DFT results

compound & symmetry & case & theory & remark & result \\
\hline
LiCrSSe (11-20) surface & R3m, #160 & 7.2 Å thick layer & r2SCAN meta-GGA & - & electron affinity (EA) 4.69 eV \\
VTi3Si4 & Pmmm, #47 & neutral Si-on-vanadium antisite defect, 32 atoms per supercell, pure elements as reference & PET-OMat-S (machine-learned potential) & - & defect formation enthalpy ΔH_f 0.97 eV \\
Al6P3As2Sb (100) surface & C2, #5 & 6.0 Å thick layer & LAK & - & electron affinity (EA) 5.05 eV \\
TlGaPAs & P3m1 & (11-20) surface, 10.2 Å film & DFT-LDA & doubtful: it includes the strain energy of another functional's geometry & surface energy 0.48 J m-2 \\